Computed values

[PBE0-D3(BJ)//ωB97X-D3(BJ)] electron-impact production of I⁺ from gaseous CrI with neutral Cr and 2 free electrons in the final state (remark: not checked against measurements; includes a large, rough spin-orbit shift): 0 K thermochemical limit for the reaction = 12.96 eV
[B2GP-PLYP-D3(BJ)//ωB97X-D3(BJ)] the gas-phase dissociative ionization e⁻ + C5Me5 → C9H12 (SMILES CC1=C(C)C(C)=C(C)[C]1) + CH3⁺ + 2 e⁻, parent molecule: pentamethylcyclopentadienyl radical (remark: not checked against measurements): 0 K thermochemical limit for the reaction = 14.22 eV
[B2GP-PLYP-D3(BJ)//ωB97X-D3(BJ)] the gas-phase dissociative electron attachment e⁻ + CF3CH=CF2 → CF3CCF2 + H⁻, parent molecule: 1,1,3,3,3-pentafluoropropene (remark: not checked against measurements): 0 K thermochemical limit for the reaction = 4.51 eV
[ωB97M-V//ωB97X-D3(BJ)] dissociative ionization of gaseous TaO(OH)2 by electron impact to give TaO(OH) + OH⁺ + 2 e⁻ (remark: not checked against measurements; spin-contaminated): 0 K thermochemical limit for the reaction = 18.49 eV